r2SCAN meta-GGA predicts that NaPuSeS [No. 160] has a saturation magnetic polarisation J_s of 0.57 T.
r2SCAN meta-GGA gives LaCuZnP₂ [No. 156] an electron effective mass m_n* (density of states) of 1.0 m_e, a N_C (300 K) of 2.6e+19 per cm³, an energy difference between the first and second conduction bands of 1.53 eV, an effective hole mass of 0.38 m_e, a hole DOS mass m_dh of 0.77 m_e and a 300 K effective density of valence-band states N_V of 1.7e+19 per cm³.
r2SCAN meta-GGA predicts that Mg₂AuIn₂ [No. 139] has an average QTAIM atomic volume of Mg of 6.9 Å3, an average QTAIM atomic volume of Au of 33.6 Å3 and an average QTAIM atomic volume of In of 30.3 Å3.
HSE06 hybrid DFT predicts that Tl2Cr2TiSe6 [C2/m] has a computed E_gap of 0.82 eV.
r2SCAN+U predicts that Ba₂MnRuO₆ [No. 12] has a m*_h,b of 0.50 m_e and an effective hole mass along a direction tilted 18° from the c axis of 1.4 m_e.
r2SCAN meta-GGA gives NiPtZn₂ [No. 59] a Ni 3d orbital occupancy per atom of 9.1, a DOS-weighted average of E − E_F over occupied Ni 3d states of -1.52 eV, a Pt 5d orbital occupancy per atom of 9.3, a DOS-weighted average of E − E_F over occupied Pt 5d states of -3.74 eV, a Zn 3d orbital occupancy per atom of 10 and a DOS-weighted average of E − E_F over occupied Zn 3d states of -7.49 eV.
r2SCAN+rVV10 predicts that La6SnS4 [Cmcm] has an electric field gradient (EFG) V_zz at tin nuclei of -10.2 ×10²¹ V/m² and a η_Q(Sn) of 0.04.
r2SCAN meta-GGA gives LuPtSn [P-62m] a plasma frequency ω_p of 3.25 eV, an RMS Fermi velocity of 5.34 ×10⁵ m/s, a bulk resistivity × electron mean free path of 26.4 ×10⁻¹⁶ Ω m², a min. plasma freq. of 2.52 eV, a maximum plasma frequency of 4.35 eV and a ρλ along the most favorable axis of 14.0 ×10⁻¹⁶ Ω m².
r2SCAN+rVV10 gives La₆CBi₂N [No. 225] an electric field gradient (EFG) V_zz at lanthanum nuclei of -35.6 ×10²¹ V/m², a η_Q(La) of 0.00, an absolute value of eQV_zz/h at the lanthanum nucleus of 178 MHz, a highest La NQR frequency of 38.0 MHz, an electric field gradient (EFG) V_zz at carbon nuclei of 0.00 ×10²¹ V/m² and an electric field gradient (EFG) V_zz at bismuth nuclei of 0.00 ×10²¹ V/m².
r2SCAN+rVV10 predicts that Y3BiTe [Pnma] has a Te 5s orbital occupancy per atom of 1.6, a DOS-weighted average of E − E_F over occupied Te 5s states of -12.70 eV, a Te 5p orbital occupancy per atom of 4.4 and a DOS-weighted average of E − E_F over occupied Te 5p states of -4.48 eV.
r2SCAN meta-GGA predicts that Zn₂Ga₆Sn [No. 123] has an atomic volume of 18.4 A^3/atom.
r2SCAN meta-GGA predicts that ordered CaPd₂Sb₀.₅As₁.₅ [No. 115] has a real part of the dielectric function at 633 nm of -7.5 and an imaginary part of the dielectric function at 633 nm of 8.6.
r2SCAN+rVV10 predicts that KGaSb₄ [No. 62] has an average electron effective mass of 0.14 m_e.
r2SCAN meta-GGA predicts that Li₂PbGeO₄ [No. 31] has an atomic volume of 12.5 A^3/atom.
r2SCAN meta-GGA gives ordered Ga₀.₂₅Al₀.₇₅ [No. 47] an optical reflectivity R at 450 nm of 92 %, an optical reflectivity R at 550 nm of 91 %, an optical reflectivity R at 633 nm of 91 % and an optical reflectivity R at 650 nm of 90 %.
r2SCAN+rVV10 predicts that NaCl-type gadolinium monotelluride has a N(E_F) of 0.62 per eV per atom.